First-principles data

MS0 gives ScRbCs₂F₆ [Fm-3m, #225] (remark: doubtful: the cell and its end members may not have kept one structure) an enthalpy of mixing ΔH_mix from the Fm-3m end members Cs₃ScF₆ and Rb₃ScF₆ of -36.57 meV atom⁻¹.

HISS gives ScRb₂CsF₆ [Fm-3m, #225] (remark: doubtful: it includes the strain energy of another functional's geometry) an enthalpy of mixing ΔH_mix from the Fm-3m end members Cs₃ScF₆ and Rb₃ScF₆ of 45.42 meV atom⁻¹.